Calculated properties

formula & space group & case & theory & remark & result \\
\hline
alpha-Al2O3 & R-3c & Ge on Al's site, net spin 1 μB at charge 0 and 0 μB at charge -1 & DD-r²SCAN & one charge is never the lowest (negative U); such values missed their lab check & Franck–Condon shift d$_{FC}$ in charge state 0, from the geometry of charge state -1 1.78 eV; electron–phonon coupling strength (Huang–Rhys factor) in charge state 0, from the geometry of charge state -1 31; effective phonon frequency ħΩ for charge state 0 in the 0/-1 configuration coordinate diagram 51 meV; Franck–Condon shift d$_{FC}$ in charge state -1, from the geometry of charge state 0 1.93 eV; electron–phonon coupling strength (Huang–Rhys factor) in charge state -1, from the geometry of charge state 0 34; effective phonon frequency ħΩ for charge state -1 in the 0/-1 configuration coordinate diagram 50 meV \\
otherwise H-covered Ge(001)-2×1 & - & reaction SiH3Cl(g) → SiH2Cl* + H* (dissociative adsorption; SiH2Cl goes to the Ge atom and H to the Sn atom) at the two atoms of one dimer (bare Ge and bare Sn), 2.56 nm² cell & transition-state theory on r²SCAN+rVV10 & this method missed its lab check on barriers & log10 of the gas-surface reaction rate in s⁻¹ per free site at a reactant gas pressure of 1 Torr and 300 °C -1.7; log10 of the gas-surface reaction rate in s⁻¹ per free site at a reactant gas pressure of 1 Torr and 400 °C -1.2; log10 of the gas-surface reaction rate in s⁻¹ per free site at a reactant gas pressure of 1 Torr and 500 °C -0.8; log10 k (s⁻¹) for barrier crossing from the adsorbed state, 300 °C 5.0; log10 k (s⁻¹) for barrier crossing from the adsorbed state, 400 °C 6.0; log10 k (s⁻¹) for barrier crossing from the adsorbed state, 500 °C 6.7 \\
amorphous In-Zn-O with In:Zn = 2:1 & - & In atom (bonded to 5 O; 2.82 Å from the defect) at interstitial H (charge -1; as a hydroxyl; nearest metals Zn at 2.4 Å, Zn at 2.5 Å, In at 2.7 Å, In at 2.8 Å and In at 3.0 Å) & r²SCAN & not checked against measurements; a learned potential made the glass; metals trap two of the electrons, and in HSE06 such forms are almost never as stable as charge +1; includes a lasting rearrangement of the glass; without the cell's charged background, about 0.2 eV higher per unit of positive charge; with the core hole its sign may differ & initial-state In 1s binding energy relative to the average for indium in the defect-free film -0.21 eV; ΔE$_B$(In 1s, initial state) with respect to the same site in the defect-free cell 0.04 eV \\
ferroelectric lithium metaniobate & No. 161 & substitutional manganese impurity at the lithium site ($\mathrm{Mn_{Li}}$) & r²SCAN & - & number of unpaired electrons (q = 0) 4; number of unpaired electrons (q = -2) 4 \\
tetragonal moly disilicide (MoSi$_2$) & No. 139 & vacancy-mediated migration of niobium, on Mo's site, paired with a vacancy of Mo & optB86b-vdW on r²SCAN geometries & the same calculation in r2SCAN missed its lab check; may not be converged with the cell's size; a structure wasn't relaxed in its final electronic state; an upper bound & extrinsic diffusion activation energy (fixed vacancy concentration) 5.91 eV \\
individual Sn adatom at the Rh(111) B-step with triangular microfacets & - & - & r²SCAN+rVV10 & this method missed its lab check on metal adatoms; the slab's magnetism may be an artefact & adsorption energy at the step foot, relative to the free atom (negative = bound) -5.765 eV \\
m-hafnium dioxide & - & titanium-lithium pair ($\mathrm{Ti_{Hf}}$–$\mathrm{Li_{i}}$), in its lowest form at each charge & HSE06 & the supercell may bias an open shell's anisotropy; not checked against measurements & slope of the defect formation energy versus biaxial strain in the (001) plane (tensile positive) for charge state 0 -1 meV/%; slope of defect formation energy vs. axial tensile strain, uniaxial stress in the [100] direction, q = 0 -12 meV/% \\
zincblende carborundum & - & substitutional chromium impurity at the silicon site ($\mathrm{Cr_{Si}}$), 3C polytype, charge 0, spin 1, about Td symmetry, nucleus: Si with 4 C at 1.89 Å, 5.34 Å from the atom with the most spin, mean of 12 alike & DD-PBE0 on HSE06 geometries & - & net unpaired spin inside the atomic Voronoi polyhedron 0.000 electrons \\
Si(001)-(2×1) slab with the remaining surface sites passivated by hydrogen & - & gain peak (mostly the symmetric C-H stretch of CH3 bonded to Si) in the infrared difference spectrum (after less before, reacting groups only, field normal to the surface, 20 cm-1 line width) of the step SiH3CH3(g) → SiH3* + CH3* (at the two atoms of one dimer (bare Si and bare Si)), 2.4 nm² cell & r²SCAN+rVV10 & not checked against measurements; the product may have lower forms & per-cell gain in infrared absorption intensity, given as that of one equally tall line 1.8 km/mol \\
initially bare α-quartz SiO2(0001), closed by siloxane bridges, after replacing 1.4 O per nm² by 2 Cl each & - & reaction O(surface) + Cl2(g) → 2 Cl(surface) + 1/2 O2(g), 1.44 nm² cell & RPBE//r²SCAN+rVV10 & not checked against measurements; a rebuilt layer, which a real surface needn't reach & mean energy of reaction for building up this coverage from zero 0.37 eV \\
(0001) face of hexagonal-phase La$_2$O$_3$ after hydroxylation, with OH at an areal density of 10.0 nm⁻² & - & C atom (in C2H5Al; bonded to 3 H and C) of the adsorbed product of the step O-H* + O-AlEt2* → (O)2AlEt* + C2H6 (earlier: AlEt3 monomer binds at O-H and loses Et as C2H6), coverage 0.83 per nm² & r²SCAN on r²SCAN+rVV10 geometries & one of several forms of this termination; the surface is metastable, as it has a lower form; the product may have lower forms & ground-state QTAIM charge of C 0.02 e \\
H diffusion into the Al/Ru-terminated RuAl(110) surface & - & 1.3 H atoms/nm², from its most stable site up to 2.15 Å deep to that 2.15 to 4.3 Å deep, no tunneling & BEEF-vdW + harmonic transition-state theory on rescaled rev-vdW-DF2 geometries and vibrations & not checked against measurements & log₁₀(k/s⁻¹) at 200 °C 10.7; log₁₀(k/s⁻¹) at 300 °C 11.1; log₁₀(k/s⁻¹) at 400 °C 11.4 \\
P-4m2 GaAlAs$_2$ doped with 1.4×10²¹ cm⁻³ Te (6.25% of the As sites) & - & ordered alloy, periodic array of neutral dopants, at the undoped r2SCAN lattice, no spin-orbit coupling & HSE06 on r²SCAN geometries & this method missed its lab check & calculated carrier-induced bandgap shift at matched electron density (undoped host, uniform neutralising background) -0.018 eV \\
amorphous In-Ga-O with In:Ga = 1:2 & - & In atom (bonded to 5 O; 3.62 Å from the defect) at an O vacancy with one H 4.3 Å away (charge +1; as H on metal; the missing O was bonded to 1 In and 2 Ga; the metals nearest to the vacant site are Ga at 1.9 Å, In at 2.0 Å, Ga at 2.3 Å, In at 2.9 Å and Ga at 3.5 Å) & r²SCAN & such values missed their lab check, which had only other elements; a learned potential made the glass; the sign means little, as η is near 1 & ¹¹⁵In C_Q 113 MHz; quadrupolar asymmetry 0.93 \\
beta-trisilicon tetranitride & - & carbon-vacancy pair ($\mathrm{C_{N}}$–$\mathrm{Vac_{N}}$), on the N site with 3 Si neighbours at a mean 1.73 Å and the N site with 3 Si neighbours at a mean 1.74 Å, net spin 0 μB at charge +2 and 1 μB at charge +1, in a metastable form at charge +1 & HSE06 & one charge is never the lowest (negative U); such values missed their lab check & emission linewidth at 0 K for electron capture by the +2 charge state 0.61 eV \\
monoclinic (P21/c) ZrO$_2$ with La on 3.12% and Sc on 3.12% of cation sites and compensating vacancies on 1.56% of O sites & - & stress-free, one quasi-random Zr30LaScO63 cell & HSE06 on r²SCAN+rVV10 geometries & not checked against measurements & HOMO energy relative to the polar Pca2_1 phase, anion-aligned 0.01 eV; conduction-band offset relative to the polar Pca21 phase (anion-aligned) 0.06 eV \\